compound & symmetry & case & method & remark & specific surface energy [J m⁻²] \\
\hline
K$_{2}$Sr$_{14}$Ge$_{3}$Te$_{9}$(10-11) & R3, No. 146 & - & r2SCAN+rVV10 & may be polar & 0.56 \\
YCu$_{2}$ScS$_{4}$(0 1 1) & P2$_{1}$/m, No. 11 & - & r2SCAN & perhaps lowered by a distortion & 0.56 \\
MgHg$_{2}$Se$_{2}$S(1 0 0) & Cmc2$_{1}$, No. 36 & - & r2SCAN+rVV10 & - & 0.29 \\
CsSnTe$_{2}$(2 0 1) & P4/nmm, No. 129 & - & r2SCAN+rVV10 & - & 0.08 \\
LaMgCu(0001) & P-62m, No. 189 & - & r2SCAN & - & 0.98 \\
InBF4 & Pnma & (201) surface & r2SCAN+rVV10 & - & 0.21 \\
Ba$_{4}$WO$_{7}$(0 0 1) & P2$_{1}$/c, No. 14 & - & r2SCAN & - & 0.64 \\
Rh$_{3}$PdIn$_{4}$(2 1 3) & I4/mmm, No. 139 & - & r2SCAN & - & 1.22 \\
Pt$_{2}$B(11-22) & P-3m1, No. 164 & - & vdW-DF-cx & - & 1.66 \\
BaCuGe & C2/m & (110) surface & r2SCAN & - & 0.57 \\
MnAlSi$_{62}$(10-11) & R3m, No. 160 & - & r2SCAN & - & 1.35 \\
Ag2ZnSnS4 & I-42m & (112) surface & r2SCAN & - & 0.49 \\
half-Heusler YPtSb(1 1 1) & - & - & r2SCAN+rVV10 & may be polar & 1.68 \\
Rb2In2Te3Se & Fmm2 & (001) surface & r2SCAN+rVV10 & - & 0.31 \\
MnSn$_{2}$S$_{2}$Cl$_{2}$(1 1 -1) & C2/m, No. 12 & - & r2SCAN+rVV10 & - & 0.34 \\
Ga12Al11ReN24 & R3 & (0001) surface & r2SCAN & may be polar & 2.04 \\